DFT results

Within r2SCAN, the (20-1) surface of SrNb5Se8 (C2/m) (ending in Sr over Se and, on the other side, ending in Se over Se and Nb) is found to have an averaged surface energy E_surf of 0.50 J/m^2 and an isotropic part of the mean tensile surface stress of -0.2 N/m.
Within r2SCAN, the (001) surface of Ti2BaO5 (C2, no. 5) (a half layer of Ba termination above O) is found to have an averaged surface energy E_surf of 0.81 J/m^2 and an isotropic part of the mean tensile surface stress of 1.5 N/m.